{"formula": "InScSi2O7", "sg": "Imma, No. 74", "xc": "DFT-HSE06", "remark": "doubtful: it includes the strain energy of another functional's geometry", "ΔE_mix vs. Fd-3m In2Si2O7 and Fd-3m Sc2Si2O7 [meV/atom]": 9.503}
{"formula": "InSc3Si4O14", "sg": "R-3m, No. 166", "xc": "DFT-r2SCAN", "remark": "doubtful: the cell and its end members may not have kept one structure", "ΔE_mix vs. Fd-3m In2Si2O7 and Fd-3m Sc2Si2O7 [meV/atom]": 8.5}